PBEsol run on rhombohedral Ag₂Zn₃Tl₃ intermetallic [R32] finished: density of states within about 0.2 eV of the Fermi level = 0.346 states/eV per atom
optB88-vdW run on hexagonal CuH (cuprous hydride) [P6₃mc] finished: calculated smallest direct gap = 1.727 eV
SCAN run on orthorhombic BaIr intermetallic [Cmcm] finished: calculated band gap = 0.00 eV
PBEsol run on rhombohedral K₂InBiI₆ (potassium indium bismuth iodide) [R3] finished: calculated band gap = 0.92 eV
HSE06+D3 run on He [Fm-3m] (remark: doubtful: two programs disagree under rVV10) finished: volume = 12.8 Å³ per atom
rVV10 run on monoclinic C₉H₉ClO₃ [P2₁], at 2 GPa (remark: doubtful) finished: mean electron mass = 4.89 electron masses
PET-OMat-S (machine-learned potential) run on Sc4FeCo [P4/mmm] finished: energy of formation = -0.19 eV per atom
PBEsol run on rhombohedral BaCu₄P₂ (barium copper phosphide) [R3̄m], -2% biaxial strain in the (0001) plane finished: volume = 15.7 Å³ per atom